Calculated properties

Crystal & Space group & Method & Calculated smallest direct gap [eV] \\
\hline
Hg6Si2O7 & No. 12 & HSE06@PBE & 2.546 \\